Relaxed structures from a DFT study of an O dangling bond (backed by one Hf) near the interface of amorphous HfO2 on monolayer WSe2

They can include metastable forms and reference structures, such as a clean host or a free molecule. Learned potentials proposed many of the starting structures, and made any amorphous part.

A reaction's end (H8Hf50O104Se32W16), relaxed in r2SCAN+rVV10:
210
Lattice="13.1978 0 0 0 11.4296 0 0 0 20.1295" pbc="T T T"
Se 8.671 0.665 1.548
Se 6.985 3.515 1.533
Se 10.334 3.514 1.549
Se 8.657 6.406 1.528
Se 2.026 0.655 1.623
Se 5.325 0.686 1.601
Se 11.965 0.669 1.591
Se 0.396 3.517 1.584
Se 3.659 3.49 1.605
Se 2.028 6.391 1.598
Se 5.295 6.383 1.556
Se 11.968 6.378 1.571
Se 0.397 9.243 1.594
Se 3.655 9.283 1.612
Se 7.015 9.269 1.559
Se 10.323 9.254 1.567
W 5.347 2.596 3.248
W 8.663 2.578 3.197
W 3.666 5.415 3.237
W 6.998 5.435 3.176
W 10.304 5.427 3.204
W 5.338 8.314 3.204
W 8.659 8.304 3.212
W 11.947 8.278 3.246
W 7.018 11.168 3.228
W 10.305 11.152 3.243
W 2.022 2.558 3.28
W 11.944 2.571 3.255
W 0.381 5.423 3.253
W 2.039 8.295 3.27
W 0.388 11.135 3.287
W 3.688 11.156 3.29
Se 5.347 6.391 4.826
Se 8.64 6.38 4.845
Se 5.385 0.701 4.929
Se 8.658 0.693 4.895
Se 11.931 0.674 4.935
Se 0.372 3.534 4.935
Se 3.676 3.525 4.917
Se 10.279 3.541 4.888
Se 7.037 3.554 4.852
Se 2.023 6.376 4.908
Se 11.922 6.373 4.914
Se 0.383 9.222 4.942
Se 3.713 9.231 4.929
Se 7.001 9.247 4.876
Se 10.292 9.24 4.908
Se 2.034 0.659 4.962
H 5.803 6.679 7.049
H 2.802 5.683 7.207
O 5.455 3.436 7.259
H 8.492 7.022 7.318
H 0.371 0.362 7.537
O 3.531 6.088 7.697
O 0.132 10.863 7.706
O 0.948 2.088 7.763
O 10.987 2.5 7.822
O 6.126 6.316 7.888
O 8.403 7.714 7.988
Hf 5.965 1.724 8.088
O 2.828 9.386 8.182
O 4.026 0.965 8.268
O 7.972 1.353 8.449
O 13.109 5.047 8.482
O 1.048 7.675 8.543
Hf 12.696 3.171 8.619
Hf 4.998 4.707 8.722
O 11.943 8.643 8.906
O 6.031 11.137 8.933
O 10.687 6.392 9.026
Hf 2.399 1.893 9.078
O 3.173 3.799 9.132
Hf 2.997 7.524 9.117
Hf 0.656 9.657 9.109
Hf 10.015 8.259 9.303
O 5.011 8.525 9.336
Hf 4.076 10.482 9.277
Hf 9.93 2.015 9.35
Hf 6.836 7.476 9.475
O 8.777 3.743 9.598
Hf 12.742 6.696 9.557
O 5.811 2.898 9.701
O 9.873 11.207 9.711
O 8.112 9.191 9.844
O 2.097 11.399 9.791
Hf 7.811 11.221 9.873
O 0.845 2.921 10.232
O 6.496 5.472 10.176
O 4.08 6.041 10.214
O 11.754 1.335 10.275
O 11.307 3.643 10.324
Hf 9.926 5.183 10.594
O 1.639 6.244 10.603
O 2.26 9.04 10.615
O 8.794 7.024 10.718
O 13.057 10.577 10.926
Hf 7.303 3.323 11.015
Hf 2.363 4.364 10.998
O 8.381 1.446 11.085
O 3.179 2.107 11.114
O 13.123 8.026 11.191
O 10.491 8.973 11.213
O 4.278 10.765 11.346
Hf 11.163 11.102 11.344
O 11.575 6.069 11.396
O 6.39 7.836 11.576
O 7.061 10.493 11.68
Hf 12.638 2.646 11.809
Hf 1.702 11.001 11.828
Hf 5.23 6.061 11.893
O 8.858 4.337 12.114
Hf 1.721 7.741 12.13
Hf 8.445 8.738 12.064
O 6.285 1.905 12.288
Hf 4.383 1.287 12.422
O 0.878 4.235 12.382
O 3.758 4.677 12.388
O 3.82 7.802 12.448
O 6.336 4.438 12.515
Hf 5.271 9.364 12.593
O 0.76 1.244 12.657
O 11.257 1.235 12.743
Hf 11.696 7.655 12.656
O 9.368 10.661 12.871
Hf 7.636 0.517 13.118
O 1.363 9.499 13.162
O 11.783 3.708 13.344
O 2.948 0.163 13.358
O 9.736 8.043 13.499
O 0.44 7.094 13.603
O 5.601 11.292 13.613
O 7.141 8.93 13.699
O 11.903 9.526 13.668
O 8.554 2.245 13.792
Hf 7.847 4.22 13.928
O 3.688 2.473 13.988
Hf 0.037 5.047 14.134
O 7.977 6.222 14.09
O 5.223 6.301 14.06
O 11.441 6.193 14.153
Hf 10.53 2.398 14.251
Hf 4.271 4.356 14.433
Hf 1.872 1.529 14.466
O 2.667 5.593 14.597
O 4.788 8.995 14.619
O 0.689 3.127 14.84
Hf 10.222 10.034 14.782
O 6.233 3.874 15.071
O 9.604 4.257 15.137
Hf 6.632 7.529 15.081
Hf 0.331 9.401 15.059
O 7.704 11.338 15.103
Hf 9.749 6.49 15.154
O 10.219 0.652 15.298
Hf 3.488 7.286 15.263
O 1.213 11.239 15.445
Hf 5.626 10.727 15.551
O 2.052 8.593 15.783
O 10.157 8.347 15.935
O 11.923 10.306 16.032
O 11.504 2.596 16.1
O 13.149 5.187 16.158
O 7.945 6.836 16.435
O 5.187 7.1 16.408
O 2.287 2.077 16.48
O 4.219 3.982 16.532
O 6.067 1.132 16.626
O 6.674 9.339 16.584
O 12.884 8.014 16.83
O 4.009 11.065 16.803
Hf 8.306 0.775 16.925
O 8.128 2.858 16.865
Hf 0.241 3.218 16.901
Hf 11.399 0.577 17.139
Hf 6.195 3.391 17.068
O 10.204 5.836 17.093
O 2.946 6.583 17.086
O 9.607 10.599 17.159
Hf 10.093 3.723 17.259
Hf 1.945 0.144 17.409
O 0.084 1.187 17.602
Hf 1.678 8.007 17.84
Hf 10.808 8.907 17.79
Hf 12.37 6.122 17.907
O 9.963 1.684 17.991
O 6.448 5.134 18.044
Hf 3.212 3.113 18.089
O 11.898 4.096 18.17
Hf 4.737 6.477 18.233
Hf 8.169 6.428 18.319
O 1.385 9.952 18.321
Hf 5.084 0.497 18.41
O 1.419 3.771 18.373
O 7.311 0.054 18.528
Hf 7.09 9.428 18.538
O 8.872 8.366 18.594
O 5.231 2.572 18.655
O 11.731 10.549 18.709
O 3.117 1.123 18.788
O 9.003 4.569 18.924
O 0.8 6.614 18.887
O 11.274 7.412 18.938
O 6.461 7.496 18.903
O 3.604 8.086 18.932
H 12.673 10.429 18.936
O 3.628 4.969 19.145
H 2.706 5.285 19.238
H 4.109 8.918 19.152
O 5.267 10.087 19.155
H 8.473 3.98 19.478

A reaction's end (H8Hf50O104Se32W16), relaxed in r2SCAN+rVV10:
210
Lattice="13.1978 0 0 0 11.4296 0 0 0 20.1295" pbc="T T T"
Se 8.62 0.721 1.54
Se 6.934 3.571 1.522
Se 10.279 3.571 1.534
Se 5.251 6.443 1.548
Se 8.608 6.459 1.521
Se 1.978 0.714 1.605
Se 5.279 0.738 1.593
Se 11.913 0.722 1.572
Se 3.615 3.546 1.593
Se 0.343 3.579 1.555
Se 11.914 6.446 1.553
Se 1.988 6.458 1.583
Se 0.35 9.302 1.59
Se 3.609 9.342 1.603
Se 6.97 9.321 1.556
Se 10.274 9.31 1.561
W 8.61 2.637 3.187
W 11.888 2.627 3.228
W 5.3 2.651 3.239
W 0.329 5.49 3.223
W 3.622 5.473 3.223
W 6.95 5.49 3.169
W 10.258 5.485 3.191
W 11.897 8.339 3.241
W 5.29 8.372 3.199
W 8.612 8.358 3.208
W 6.97 11.221 3.221
W 10.258 11.211 3.233
W 1.97 2.619 3.256
W 1.995 8.359 3.266
W 0.341 11.202 3.272
W 3.636 11.216 3.28
Se 6.986 3.61 4.846
Se 5.301 6.447 4.821
Se 8.595 6.432 4.837
Se 11.886 0.737 4.923
Se 5.334 0.755 4.919
Se 8.61 0.752 4.886
Se 0.307 3.604 4.882
Se 3.624 3.581 4.9
Se 10.232 3.596 4.873
Se 1.971 6.431 4.888
Se 11.875 6.43 4.9
Se 0.335 9.294 4.936
Se 3.666 9.294 4.925
Se 6.954 9.302 4.872
Se 10.242 9.3 4.901
Se 1.982 0.73 4.95
H 2.964 5.946 6.942
H 5.883 6.619 7.057
O 5.4 3.394 7.233
H 8.577 7.049 7.325
H 1.737 3.563 7.436
O 1.21 2.753 7.525
O 3.537 6.14 7.697
O 11.019 2.526 7.792
O 6.184 6.235 7.894
O 8.444 7.741 7.987
Hf 5.933 1.708 8.087
O 0.831 0.258 8.258
O 4.01 0.927 8.35
O 2.823 9.484 8.254
O 7.973 1.366 8.435
O 13.031 5.177 8.457
O 1.049 7.809 8.482
Hf 12.653 3.326 8.6
Hf 4.936 4.663 8.706
O 12 8.913 8.88
O 6.087 11.101 8.86
Hf 2.228 1.646 9.051
O 3.123 3.723 9.069
O 10.753 6.598 9.071
Hf 2.961 7.538 9.131
Hf 0.801 9.926 9.097
Hf 9.89 2.045 9.297
O 5.016 8.47 9.323
Hf 10.062 8.461 9.268
Hf 4.193 10.443 9.343
Hf 12.793 6.879 9.533
Hf 6.882 7.426 9.469
O 8.787 3.77 9.57
O 9.863 11.062 9.641
O 5.811 2.892 9.681
O 8.084 9.176 9.844
Hf 7.829 11.208 9.866
O 0.761 2.779 10.14
O 6.469 5.43 10.199
O 4.038 5.99 10.188
O 2.333 11.328 10.16
O 11.566 1.332 10.35
O 11.337 3.692 10.25
O 1.607 6.229 10.532
Hf 9.934 5.254 10.564
O 8.749 7.012 10.703
O 2.224 8.975 10.661
Hf 2.392 4.267 10.94
O 13.016 10.62 10.942
O 8.446 1.439 11.045
Hf 7.305 3.333 10.998
O 3.186 2.193 11.092
O 13.103 8.018 11.248
O 10.488 8.94 11.23
O 4.535 10.729 11.349
Hf 11.092 11.078 11.368
O 11.526 6.045 11.458
O 6.395 7.813 11.576
O 7.161 10.47 11.703
Hf 12.605 2.586 11.795
Hf 5.214 6.043 11.872
Hf 1.566 10.897 11.989
O 8.845 4.369 12.07
Hf 1.741 7.632 12.128
Hf 8.451 8.693 12.061
O 6.303 1.851 12.219
Hf 4.383 1.245 12.336
O 0.855 4.149 12.304
O 3.724 4.694 12.373
O 3.836 7.769 12.45
O 6.301 4.391 12.537
Hf 5.317 9.326 12.623
O 0.751 1.228 12.706
Hf 11.709 7.602 12.701
O 11.297 1.167 12.818
O 9.417 10.654 12.896
Hf 7.649 0.5 13.126
O 2.97 0.124 13.315
O 11.754 3.665 13.315
O 1.375 9.354 13.263
O 9.755 8.039 13.529
O 0.456 6.937 13.552
O 5.63 11.288 13.63
O 7.168 8.908 13.708
O 11.945 9.475 13.735
O 8.577 2.24 13.761
O 3.735 2.439 13.949
Hf 7.881 4.223 13.907
Hf 0.017 4.969 14.096
O 8.001 6.218 14.091
O 5.257 6.293 14.053
O 11.445 6.157 14.204
Hf 10.538 2.355 14.278
Hf 4.335 4.325 14.394
Hf 1.925 1.526 14.464
O 2.737 5.548 14.619
O 4.814 8.975 14.645
O 0.702 3.087 14.826
Hf 10.255 10.012 14.791
O 6.292 3.874 15.082
O 9.61 4.237 15.149
Hf 6.648 7.511 15.089
O 7.72 11.33 15.116
Hf 9.755 6.484 15.18
Hf 0.347 9.378 15.15
Hf 3.515 7.252 15.276
O 10.192 0.632 15.364
O 1.247 11.227 15.448
Hf 5.644 10.722 15.558
O 2.094 8.57 15.819
O 10.162 8.347 15.97
O 11.52 2.575 16.115
O 13.167 5.155 16.13
O 11.919 10.308 16.081
O 5.213 7.072 16.421
O 2.308 2.068 16.472
O 4.257 3.942 16.507
O 7.956 6.82 16.451
O 6.088 1.13 16.635
O 6.699 9.332 16.594
O 12.931 7.998 16.802
O 4.026 11.067 16.808
Hf 8.324 0.767 16.939
O 8.155 2.843 16.885
Hf 0.263 3.207 16.895
Hf 6.221 3.381 17.071
O 10.217 5.825 17.109
O 2.975 6.556 17.108
Hf 11.409 0.572 17.193
Hf 10.113 3.715 17.27
O 9.599 10.6 17.262
Hf 1.964 0.142 17.415
O 0.105 1.179 17.617
Hf 10.789 8.915 17.83
Hf 12.392 6.12 17.869
Hf 1.721 7.989 17.857
O 9.984 1.693 18.033
Hf 3.24 3.108 18.072
O 6.462 5.122 18.067
O 11.927 4.097 18.165
Hf 4.762 6.469 18.249
Hf 8.175 6.414 18.335
O 1.392 9.941 18.311
Hf 5.102 0.494 18.415
O 1.446 3.764 18.36
O 7.307 0.058 18.549
Hf 7.11 9.431 18.542
O 8.883 8.348 18.631
O 5.248 2.569 18.662
O 11.767 10.534 18.748
O 3.131 1.124 18.79
O 9.015 4.559 18.935
O 0.81 6.596 18.877
O 11.307 7.404 18.927
O 6.478 7.495 18.916
H 12.717 10.397 18.93
O 3.626 8.081 18.951
O 3.649 4.955 19.145
H 2.723 5.266 19.217
H 4.141 8.916 19.153
O 5.276 10.076 19.154
H 8.477 3.962 19.471

A reaction's end (H8Hf50O104Se32W16), relaxed in HSE06+D3(BJ):
210
Lattice="13.1978 0 0 0 11.4296 0 0 0 20.1295" pbc="T T T"
Se 6.987 3.533 1.545
Se 8.658 6.419 1.543
Se 2.03 0.671 1.627
Se 5.326 0.703 1.612
Se 8.671 0.682 1.555
Se 11.967 0.684 1.595
Se 0.399 3.533 1.59
Se 3.664 3.511 1.614
Se 10.335 3.53 1.557
Se 2.031 6.407 1.607
Se 5.298 6.399 1.572
Se 11.969 6.395 1.576
Se 0.402 9.258 1.602
Se 3.657 9.296 1.62
Se 7.015 9.283 1.573
Se 10.324 9.269 1.577
W 5.349 2.613 3.242
W 8.663 2.595 3.192
W 11.947 2.587 3.245
W 0.383 5.439 3.245
W 3.669 5.432 3.236
W 10.306 5.443 3.199
W 7 5.45 3.177
W 5.339 8.33 3.202
W 8.66 8.318 3.208
W 11.949 8.294 3.238
W 7.019 11.183 3.221
W 10.307 11.169 3.234
W 2.027 2.576 3.27
W 2.043 8.309 3.265
W 0.391 11.152 3.275
W 3.688 11.171 3.282
Se 7.038 3.567 4.838
Se 5.351 6.409 4.814
Se 8.645 6.396 4.83
Se 2.035 0.678 4.937
Se 5.385 0.715 4.903
Se 8.66 0.709 4.873
Se 11.934 0.689 4.91
Se 0.376 3.549 4.91
Se 3.679 3.54 4.897
Se 10.283 3.555 4.868
Se 2.024 6.39 4.89
Se 11.925 6.389 4.892
Se 0.384 9.24 4.918
Se 3.713 9.249 4.91
Se 7.003 9.265 4.857
Se 10.295 9.257 4.885
H 5.829 6.644 7.044
H 2.832 5.72 7.152
O 5.442 3.431 7.262
H 8.488 7.032 7.316
H 0.371 0.347 7.543
O 3.536 6.092 7.691
O 0.14 10.85 7.703
O 0.947 2.087 7.771
O 10.982 2.5 7.824
O 6.136 6.301 7.892
O 8.399 7.715 7.99
Hf 5.957 1.725 8.088
O 2.818 9.385 8.194
O 4.021 0.962 8.277
O 7.963 1.345 8.445
O 13.092 5.043 8.479
Hf 12.69 3.171 8.614
O 1.046 7.667 8.553
Hf 4.99 4.704 8.726
O 11.937 8.624 8.909
O 6.026 11.143 8.93
O 10.677 6.383 9.026
Hf 2.394 1.891 9.085
O 3.165 3.801 9.146
Hf 2.999 7.523 9.109
Hf 0.653 9.643 9.107
Hf 9.917 2.013 9.341
Hf 10.006 8.244 9.309
O 5.009 8.531 9.316
Hf 4.075 10.481 9.28
Hf 6.826 7.475 9.477
O 8.768 3.732 9.606
Hf 12.736 6.688 9.558
O 5.813 2.901 9.695
O 9.859 11.209 9.71
O 8.109 9.187 9.845
O 2.103 11.399 9.815
Hf 7.803 11.218 9.87
O 0.831 2.909 10.231
O 6.489 5.468 10.188
O 4.099 6.069 10.199
O 11.731 1.33 10.28
O 11.299 3.636 10.32
Hf 9.92 5.174 10.587
O 1.647 6.224 10.612
O 2.252 9.032 10.623
O 8.795 7.026 10.717
O 13.039 10.569 10.918
Hf 7.293 3.317 11.024
Hf 2.349 4.337 11.015
O 8.366 1.439 11.079
O 3.18 2.128 11.117
O 13.124 8.008 11.194
O 10.486 8.974 11.218
O 4.305 10.757 11.341
Hf 11.145 11.101 11.336
O 11.561 6.069 11.387
O 6.386 7.839 11.569
O 7.077 10.486 11.687
Hf 12.624 2.62 11.806
Hf 1.67 10.971 11.837
Hf 5.228 6.063 11.894
O 8.833 4.348 12.104
Hf 1.723 7.719 12.127
Hf 8.452 8.741 12.068
O 6.277 1.891 12.287
Hf 4.375 1.269 12.411
O 0.863 4.197 12.389
O 3.753 4.694 12.383
O 6.317 4.426 12.532
O 3.822 7.801 12.464
Hf 5.281 9.36 12.602
O 0.745 1.222 12.658
O 11.254 1.217 12.746
Hf 11.703 7.639 12.658
O 9.371 10.654 12.884
Hf 7.631 0.514 13.121
O 1.357 9.467 13.172
O 2.932 0.159 13.336
O 11.755 3.685 13.327
O 9.744 8.055 13.517
O 0.444 7.02 13.563
O 5.593 11.283 13.613
O 7.147 8.923 13.694
O 11.93 9.486 13.698
O 8.557 2.246 13.775
Hf 7.854 4.223 13.927
O 3.684 2.465 13.974
Hf 13.194 5.013 14.119
O 7.988 6.219 14.111
O 11.426 6.183 14.146
O 5.247 6.307 14.061
Hf 10.522 2.377 14.257
Hf 4.306 4.342 14.417
Hf 1.868 1.529 14.457
O 2.731 5.576 14.622
O 4.816 8.991 14.63
O 0.659 3.099 14.838
Hf 10.256 10.007 14.778
O 6.257 3.868 15.083
O 9.6 4.244 15.141
Hf 6.64 7.536 15.087
Hf 0.351 9.395 15.089
O 7.675 11.367 15.109
Hf 9.749 6.486 15.169
O 10.223 0.628 15.294
Hf 3.517 7.277 15.265
O 1.229 11.239 15.447
Hf 5.625 10.738 15.56
O 2.085 8.589 15.776
O 10.186 8.336 15.954
O 11.931 10.301 16.043
O 11.487 2.583 16.109
O 13.137 5.167 16.138
O 7.958 6.872 16.445
O 5.207 7.094 16.416
O 2.28 2.076 16.471
O 4.24 3.954 16.522
O 6.666 9.362 16.604
O 6.072 1.135 16.652
O 12.947 7.993 16.795
O 4.019 11.081 16.815
Hf 8.296 0.77 16.941
O 8.131 2.849 16.883
Hf 0.23 3.212 16.901
Hf 11.391 0.568 17.14
Hf 6.2 3.39 17.077
O 10.184 5.82 17.097
O 2.971 6.595 17.095
O 9.598 10.602 17.165
Hf 10.09 3.713 17.275
Hf 1.944 0.156 17.409
O 0.077 1.184 17.596
Hf 1.693 8.008 17.834
Hf 10.753 8.918 17.821
Hf 12.386 6.135 17.88
O 9.96 1.673 17.995
O 6.456 5.141 18.041
Hf 3.214 3.116 18.075
O 11.901 4.106 18.158
Hf 4.741 6.482 18.241
Hf 8.163 6.428 18.321
O 1.386 9.953 18.298
Hf 5.084 0.504 18.424
O 1.423 3.768 18.355
O 7.307 0.048 18.546
O 8.857 8.375 18.626
Hf 7.064 9.43 18.561
O 5.227 2.576 18.66
O 11.728 10.543 18.714
O 3.117 1.135 18.783
O 8.997 4.574 18.939
O 0.799 6.621 18.873
O 11.278 7.41 18.91
O 6.463 7.49 18.92
H 12.67 10.41 18.908
O 3.612 8.084 18.951
O 3.633 4.964 19.141
H 2.716 5.278 19.233
H 4.11 8.912 19.17
O 5.259 10.096 19.176
H 8.477 3.997 19.506

A reaction's end (H8Hf50O104Se32W16), relaxed in HSE06+D3(BJ):
210
Lattice="13.1978 0 0 0 11.4296 0 0 0 20.1295" pbc="T T T"
Se 8.63 0.744 1.545
Se 6.945 3.594 1.534
Se 10.29 3.594 1.542
Se 8.618 6.478 1.534
Se 1.992 0.736 1.609
Se 11.926 0.744 1.575
Se 5.29 0.76 1.603
Se 0.357 3.6 1.562
Se 3.63 3.572 1.602
Se 2 6.479 1.591
Se 5.263 6.462 1.563
Se 11.925 6.469 1.558
Se 0.365 9.324 1.597
Se 6.979 9.34 1.568
Se 10.283 9.331 1.569
Se 3.62 9.36 1.61
W 1.986 2.641 3.248
W 11.902 2.648 3.219
W 5.311 2.673 3.233
W 8.621 2.658 3.181
W 0.342 5.512 3.216
W 3.634 5.495 3.221
W 6.961 5.51 3.168
W 10.27 5.506 3.184
W 5.3 8.392 3.196
W 8.622 8.377 3.201
W 11.91 8.361 3.231
W 6.981 11.242 3.213
W 10.269 11.233 3.222
W 2.008 8.379 3.259
W 0.353 11.225 3.26
W 3.647 11.236 3.272
Se 6.996 3.629 4.831
Se 5.314 6.471 4.808
Se 8.609 6.453 4.819
Se 1.993 0.752 4.925
Se 5.345 0.774 4.892
Se 8.621 0.773 4.862
Se 11.897 0.758 4.898
Se 0.323 3.624 4.86
Se 3.637 3.601 4.88
Se 10.245 3.616 4.851
Se 1.983 6.451 4.869
Se 11.889 6.451 4.876
Se 0.346 9.316 4.911
Se 3.676 9.317 4.904
Se 6.966 9.324 4.851
Se 10.255 9.323 4.875
H 2.968 5.957 6.932
H 5.885 6.603 7.056
O 5.396 3.386 7.236
H 8.564 7.059 7.318
H 1.731 3.553 7.45
O 1.198 2.752 7.529
O 3.528 6.135 7.694
O 11.012 2.527 7.798
O 6.177 6.233 7.896
O 8.436 7.739 7.987
Hf 5.923 1.707 8.092
O 0.847 0.237 8.253
O 2.822 9.471 8.264
O 4.005 0.919 8.358
O 7.963 1.356 8.435
O 13.022 5.181 8.453
O 1.046 7.808 8.495
Hf 12.642 3.334 8.599
Hf 4.927 4.66 8.704
O 11.987 8.882 8.888
O 6.081 11.103 8.86
Hf 2.216 1.63 9.049
O 3.117 3.717 9.075
O 10.742 6.576 9.072
Hf 2.96 7.53 9.131
Hf 0.807 9.913 9.099
Hf 9.88 2.039 9.294
Hf 10.049 8.43 9.279
O 5.011 8.468 9.324
Hf 4.192 10.437 9.346
Hf 12.786 6.873 9.534
Hf 6.874 7.425 9.473
O 8.78 3.757 9.582
O 9.851 11.07 9.647
O 5.812 2.897 9.678
O 8.082 9.171 9.847
Hf 7.821 11.204 9.866
O 0.748 2.767 10.13
O 11.333 3.688 10.248
O 6.46 5.435 10.204
O 4.041 5.991 10.182
O 2.329 11.317 10.171
O 11.55 1.329 10.353
O 1.61 6.216 10.536
Hf 9.93 5.243 10.565
O 8.755 7.018 10.697
O 2.217 8.964 10.668
Hf 2.387 4.245 10.946
O 13.008 10.616 10.935
O 8.426 1.434 11.041
Hf 7.296 3.325 11.007
O 3.178 2.189 11.094
O 10.482 8.942 11.237
O 13.104 8.002 11.254
O 4.544 10.72 11.347
Hf 11.083 11.074 11.362
O 11.513 6.046 11.455
O 6.396 7.812 11.575
O 7.17 10.464 11.71
Hf 12.601 2.561 11.793
Hf 5.21 6.043 11.873
Hf 1.551 10.872 11.995
O 8.826 4.373 12.067
Hf 1.74 7.615 12.127
Hf 8.458 8.7 12.068
O 6.294 1.843 12.226
Hf 4.374 1.232 12.335
O 0.845 4.117 12.303
O 3.725 4.693 12.368
O 6.295 4.388 12.546
O 3.84 7.764 12.459
Hf 5.325 9.321 12.627
O 0.74 1.204 12.707
Hf 11.714 7.587 12.707
O 11.295 1.149 12.816
O 9.417 10.645 12.908
Hf 7.641 0.497 13.132
O 2.958 0.121 13.301
O 11.734 3.64 13.301
O 1.377 9.328 13.27
O 0.456 6.884 13.524
O 9.765 8.051 13.55
O 5.621 11.277 13.628
O 7.175 8.901 13.705
O 8.579 2.237 13.751
O 11.973 9.443 13.755
O 3.727 2.43 13.943
Hf 7.884 4.221 13.909
Hf 13.184 4.938 14.082
O 8.011 6.21 14.118
O 5.276 6.294 14.053
O 11.433 6.146 14.2
Hf 10.533 2.331 14.28
Hf 4.351 4.314 14.384
Hf 1.916 1.521 14.456
O 2.783 5.544 14.629
O 4.841 8.969 14.648
O 0.678 3.063 14.822
Hf 10.295 9.978 14.784
O 6.301 3.863 15.085
Hf 6.653 7.516 15.092
O 7.684 11.363 15.124
O 9.607 4.223 15.155
Hf 9.757 6.477 15.199
Hf 0.375 9.364 15.172
Hf 3.542 7.251 15.273
O 10.203 0.599 15.352
O 1.256 11.227 15.45
Hf 5.638 10.733 15.566
O 2.148 8.589 15.815
O 10.19 8.334 15.996
O 11.501 2.558 16.12
O 13.151 5.128 16.109
O 11.929 10.286 16.096
O 5.227 7.07 16.425
O 2.294 2.064 16.466
O 4.265 3.921 16.499
O 7.965 6.86 16.463
O 6.682 9.357 16.616
O 6.083 1.135 16.66
O 13.027 7.945 16.746
O 4.031 11.082 16.82
O 8.148 2.836 16.9
Hf 0.247 3.197 16.893
Hf 8.304 0.765 16.956
Hf 6.215 3.374 17.073
O 10.192 5.809 17.118
O 2.993 6.564 17.106
Hf 11.398 0.556 17.187
Hf 10.107 3.704 17.284
O 9.578 10.608 17.269
Hf 1.955 0.147 17.414
O 0.091 1.171 17.609
Hf 12.41 6.134 17.838
Hf 1.732 7.986 17.846
Hf 10.703 8.93 17.874
O 9.976 1.681 18.029
Hf 3.232 3.107 18.061
O 11.925 4.105 18.149
O 6.462 5.126 18.057
Hf 4.756 6.467 18.25
O 1.44 3.757 18.346
Hf 8.155 6.407 18.338
O 1.38 9.937 18.286
Hf 5.093 0.501 18.428
O 7.292 0.05 18.565
Hf 7.066 9.43 18.568
O 5.236 2.572 18.664
O 8.852 8.354 18.676
O 3.123 1.132 18.787
O 11.747 10.528 18.754
O 9.001 4.561 18.949
O 0.809 6.598 18.863
O 11.319 7.412 18.892
O 6.466 7.484 18.931
H 12.695 10.372 18.904
O 3.629 8.072 18.967
O 3.642 4.95 19.14
H 2.721 5.258 19.21
H 4.134 8.903 19.17
O 5.256 10.084 19.178
H 8.473 3.972 19.495
